gaseous P(SH)3, name: tris(sulfanyl)phosphine; binary-encounter-Bethe (BEB) theory on G0W0 levels//ωB97X-D3(BJ) (remark: not checked against measurements); total cross section for ionization by electron impact at 10 eV 0.252 Å²; total cross section for ionization by electron impact at 12 eV 1.51 Å²; total cross section for ionization by electron impact at 15 eV 4.00 Å²; total cross section for ionization by electron impact at 20 eV 8.18 Å²; total cross section for ionization by electron impact at 30 eV 13.3 Å²; total cross section for ionization by electron impact at 50 eV 16.6 Å²
gaseous Ta(GeH3)Cl4, name: tetrachloro(germyl)tantalum; binary-encounter-Bethe (BEB) theory on G0W0 levels//ωB97X-D3(BJ) (remark: not checked against measurements); total cross section for ionization by electron impact at 10 eV 0.0632 Å²; total cross section for ionization by electron impact at 12 eV 0.513 Å²; total cross section for ionization by electron impact at 15 eV 3.57 Å²; total cross section for ionization by electron impact at 20 eV 9.55 Å²; total cross section for ionization by electron impact at 30 eV 17.0 Å²; total cross section for ionization by electron impact at 50 eV 22.3 Å²